Simulation summary

At the r2SCAN+rVV10//rev-vdW-DF2 level, the surface reaction CH2CHO(ads) + O(ads) → CH2CO(ads) + OH(ads) on Mo(110) (remark: the same calculation in rev-vdW-DF2 missed its lab check) shows an activation barrier with respect to the separately adsorbed reactants of 1.69 eV. At the r2SCAN+rVV10//rev-vdW-DF2 level, SiBr3 on Si-terminated h-MoSi2(10-11) (remark: the same calculation in rev-vdW-DF2 missed its lab check; the surface itself rearranges) shows a formation energy relative to HBr(g), SiH4(g) and H2(g) of -3.32 eV. At the DFT-PBEsol level, SrTiO3 with the perovskite structure ((001) film at +0.5% biaxial strain, space group Ima2, pseudocubic axes a ≤ b) (remark: not checked against measurements; its symmetry isn't settled; omits the quantum motion that keeps real SrTiO3 non-polar) shows a mean Ti polar displacement ⟨u_a⟩ of 0.072 Å, an average Ti polar off-centering along b of 0.072 Å and a polar displacement parallel to c averaged over titanium sites of 0.000 Å. According to HISS, an iron-for-silicon substitution in low quartz (silica) (total spin moment of 5 μB in the -1 charge state and 4 μB in the -2 charge state) (remark: this method missed its lab check) has a transition level ε(-1/-2) measured from the VBM of 7.51 eV and a transition level ε(-1/-2) measured down from the CBM of 1.46 eV. At the rev-vdW-DF2//r2SCAN+rVV10 level, MoO2Cl2 adsorbed on a full inhibitor layer of iodoethane (bound by EtI + H* → C2H5* + HI; 4.5 per nm²) on amorphous Al2O3 surface bearing 7.2 OH groups per nm² (simulation cell cross-section 1.11 nm²) (remark: not checked against measurements; one patch of a glass that a learned potential made; the slab has a lower form) shows an E_ads of the molecule (negative = bound) of -0.78 eV. According to LAK on r2SCAN geometries, an O atom (bonded to 2 Ga and 2 Zn; to 2 Ga and 1 Zn without the defect; 3.46 Å from the defect) at interstitial H (charge -1; as H on metal; nearest metals Ga at 1.6 Å, Ga at 2.4 Å, Zn at 2.4 Å, Ga at 2.8 Å and Zn at 2.9 Å) in amorphous In-Ga-Zn oxide (In:Ga:Zn = 1:3:2) (remark: such values missed their lab check; a learned potential made the glass; usually not the lowest form at this charge; includes a lasting rearrangement of the glass) has a ¹⁷O C_Q of -3.29 MHz. At the CCSD(T)//ωB97X-D3(BJ) level, the gas-phase dissociation SnMeCl → SnCl + CH3 (remark: not checked against measurements) shows a bond cleavage energy at 0 K of 2.37 eV. According to harmonic transition-state theory on r2SCAN+rVV10//rev-vdW-DF2, cyclo[CH(O)CHCH2CHCHCH]* + O* → cyclo[CCH(O)CHCH2CHCH]* + OH* on Ir(211) (remark: the same calculation in rev-vdW-DF2 missed its lab check on barriers) has a log10 of the forward rate constant in s⁻¹ at 200 °C, per site at unit coverages of -3.9, a log10 of the forward rate constant in s⁻¹ at 300 °C, per site at unit coverages of -0.9, a log10 of the forward rate constant in s⁻¹ at 400 °C, per site at unit coverages of 1.2 and a lg(k_rev/s⁻¹) at 300 °C, site-normalised, unit coverages of 0.7. According to r2SCAN-D4//ωB97X-D3(BJ), the gas-phase dissociative electron attachment e⁻ + GaH2(SiMe3) → GaH2 + SiMe3⁻ (remark: not checked against measurements) has a thermodynamic threshold energy at 0 K of 2.08 eV. At the r2SCAN + T-matrix and Boltzmann transport level, a lithium-for-silicon substitution in beta-silicon nitride in P63/m, No. 176 (-3 charge state, excluding phonon scattering by free carriers, isotropic average) (remark: this method missed its lab check on dopants that give free carriers; the defect's scattering is probably a little low; this method makes the pure crystal's conductivity far too high; a defect's relative effect may be much too large) shows a defect concentration at which κ_latt(300 K) is 10% below its defect-free value of 7.4e+18 cm^-3 and a defect concentration at which κ_latt(300 K) is 50% below its defect-free value of 1.1e+20 cm^-3. According to r2SCAN+rVV10 on rescaled rev-vdW-DF2 geometries, In in place of one Ti atom 1.0 Å below the Si-terminated C54-TiSi2(111) surface (axes a < b < c, In relaxes off the site) (remark: the same calculation in rev-vdW-DF2 missed its lab check on pure metals; the clean surface is partly reconstructed) has a ΔE for host + InH3(g) → host with In in place of one Ti + 3/2 H2(g) + Ti(s) of 0.26 eV and an energy change on moving the impurity to this site from an equivalent site 4.7 Å below the surface of -2.09 eV. At the DFT-r2SCAN level, the hcp Ru(0001) / 7 atomic planes of N-terminated rock-salt TiN(111) / CsCl-type RuAl(110) junction (stacking sequence from the bottom, 12:10:6 surface-cell match, coherency strain at most 3.8%, relative azimuthal rotation of close-packed rows between neighbours 27° then 21°) (remark: an idealized interface) shows a perpendicular distance from the topmost atomic plane of TiN to the first atomic plane of the RuAl above of 1.64 Å, a shortest N-Al contact at the top RuAl-on-TiN interface of 1.90 Å, a shortest N-Ru contact at the top RuAl-on-TiN interface of 1.93 Å, a shortest Ti-Al contact at the top RuAl-on-TiN interface of 2.82 Å and a shortest Ti-Ru contact at the top RuAl-on-TiN interface of 2.67 Å.